Simulation summary

InGaZnO4 (P2/m), N on O's site next to Sn on In's site, with its cations ordered, in its lowest form at each charge by HSE06 (remark: not checked against measurements) → minimum principal component of the elastic dipole tensor for q = 0 (positive = expansive) -1.7 eV, middle principal value of the elastic dipole tensor Pij at q = 0 (positive = expands the crystal) -1.6 eV, largest eigenvalue of the defect force-dipole tensor at charge 0 (positive when the defect expands the lattice) 1.2 eV
Ru monomer at an A step (square microfacet) on Ru(0001), with Mg at every third edge site by RPBE (remark: the adatom is metastable, as it's lower once it enters or rearranges the surface; the added element's arrangement is assumed) → E_step − E_terrace (adatom at the lower step edge) -0.937 eV
one added water molecule (whole or as two hydroxyls) in amorphous Ga-Zn oxide (Ga:Zn = 1:5), at a site beside a void where it rests at charge 0 as two hydroxyls, with O bonded to Zn at 2.02 Å, Zn at 2.03 Å, Zn at 2.22 Å, and O bonded to Zn at 1.99 Å, Zn at 2.03 Å, Zn at 2.08 Å by r²SCAN (remark: a learned potential made the glass; not checked against measurements, and a related check on crystals missed; one site in one model; includes a lasting rearrangement of the glass) → energy of two hydroxyls relative to the intact molecule -0.78 eV
gas-phase dissociative ionization e⁻ + InMe(Me-amd) → In(Me-amd) + CH3⁺ + 2 e⁻, Me-amd: N,N'-dimethylacetamidinato by PBE0-D3(BJ)//ωB97X-D3(BJ) (remark: not checked against measurements) → minimum energy thermochemically required for the reaction at 0 K 10.91 eV
S impurity at the fcc Rh Σ9 (221)[1-10] symmetric tilt GB, interstitial site, solute coverage 1.15 atoms/nm² by r2SCAN + Landauer transport (remark: this method missed its lab check on pure metals' clean boundaries; may not be converged) → ΔγGB (specific resistance change from the clean GB) 0.034 fΩ m², resistance–area product (RA) 0.438 fΩ m², mean reflection coefficient for electrons 49.7 %, area-normalized Landauer conductance 1.135 ×10¹⁵ S/m²
gaseous AlMe2(Me-amd), name: (N,N'-dimethylacetamidinato)dimethylaluminium by binary-encounter-Bethe (BEB) theory on Hartree-Fock orbitals with an ωB97M-V threshold (remark: not checked against measurements) → maximum total electron-impact ionization cross section 22.7 Å², electron energy at which the ionization cross section peaks 74 eV
Al-terminated L12 Al3Sc(100) with one adsorbed Cl atom per cell, surface area per cell: 134 Å² by r²SCAN (remark: not checked against measurements) → k∥-conserving fraction of electron reflection 0.84, electron band-switching probability on reflection 0.13
α-cristobalite-type SiO2(101) with 4.9 CH3/nm² attached to surface silicon atoms, Cl atom (bonded to Al) of intact adsorbed AlMe2Cl, 0.61 nm⁻² coverage by r2SCAN+rVV10 → Cl–Al bond length 2.15 Å, height along the surface normal, measured from the adsorbate-free slab's topmost heavy atom 0.9 Å
titanium monoaluminide (P4/mmm), antiphase boundary on (100), displacement vector 1/2[011] by r²SCAN (remark: this method missed its lab check; a lower, probably false magnetic state was set aside) → fault energy per unit area 376 mJ/m²
gaseous Ir(C4H6)⁻, singlet, anion of: (butadiene)iridium by B2GP-PLYP-D3(BJ)//ωB97X-D3(BJ) → singlet–triplet electronic energy gap (ET − ES) 0.40 eV
Si–N bond cleavage by aqueous OH⁻ in the silicon nitride cluster model Si(NH2)F2-N(SiH3)2, explicit solvation by 3 further H2O, 1 mol dm⁻³ etchant, by an associative mechanism by ωB97M-V/C-PCM//B3LYP-D4 (remark: this method missed its lab check) → relative Gibbs energy of the pre-reactive complex (25 °C, separated reactants as zero) 33.5 kJ mol⁻¹, relative Gibbs energy of TS1 (Si-O bond forming and H transfer, 25 °C, separated reactants taken as zero) 47.7 kJ mol⁻¹, ΔG of the first intermediate (adduct) vs. separated reactants at 25 °C -55.0 kJ mol⁻¹, G_rel of the 2nd TS (2 H transfers, T = 25 °C, zero at isolated reactants) -6.8 kJ mol⁻¹, ΔG(separated reactants → adduct Int2) at 25 °C -16.7 kJ mol⁻¹, Gibbs free energy change from the separate reactants to transition state 3 (forming the Si–O bond and transferring H) at 25 °C 9.7 kJ mol⁻¹
WOBr2* dissociation to WBr2* + O* at the (110) surface of tungsten by rev-vdW-DF2 → W–O distance in the transition state, breaking bond 2.40 Å, ν‡ (magnitude of the imaginary frequency, fixed slab) 23 cm^-1, net Bader charge of the adsorbate at the transition state -1.37 e, change in forward activation energy on including zero-point energy -0.01 eV
an isolated pair of neutral Ni and Sn atoms, lowest electronic state found, spin-unrestricted by scalar-relativistic LDA (remark: unlike r2SCAN's) → number of unpaired electrons (nα − nβ) at r = 0.35 Å 0.00, number of unpaired electrons (nα − nβ) at r = 0.45 Å 0.00
O_N in an amorphous-HfO2 stack with TaN(001) electrodes on both sides, at interface 1 in the electrode's terminating plane, bound to 1 Hf + 5 Ta, defect density 8.0×10¹³ per cm² by r²SCAN (remark: one site in one model; only its sign was checked against measurements) → Δφbn (positive if EWF rises) -0.07 eV
H/Ge(110) at a coverage of one H on every top-layer Ge atom, etch step (*Ge)(*GeH)2GeF + HF(g) + HF(g) → (*Ge)(*GeH)GeF2 + *GeH2 + HF(g) (HF breaking the Ge-Ge chain bond, with a second HF as the proton's relay), A_cell = 1.36 nm² by transition-state theory on HSE06-D3(BJ)//r2SCAN+rVV10 (remark: r2SCAN+rVV10 missed its lab check on barriers) → decadic logarithm of the barrier-crossing rate constant in s⁻¹ from the adsorbed state at 25 °C -27.7, decadic logarithm of the barrier-crossing rate constant in s⁻¹ from the adsorbed state at 250 °C -10.5, decadic logarithm of the barrier-crossing rate constant in s⁻¹ from the adsorbed state at 600 °C -1.4
reaction SiBr* → Br* + Si* on Si/Ti-terminated C54-TiSi2(131) (axes a < b < c) by harmonic transition-state theory on optB88-vdW//rev-vdW-DF2 (remark: the same calculation in rev-vdW-DF2 missed its lab check on barriers) → base-10 logarithm of the forward reaction rate constant in s⁻¹ at 200 °C 11.4, base-10 logarithm of the forward reaction rate constant in s⁻¹ at 300 °C 11.7, base-10 logarithm of the forward reaction rate constant in s⁻¹ at 400 °C 11.9, base-10 logarithm of the per-site reverse rate constant in s⁻¹ at 300 °C and unit coverages -0.3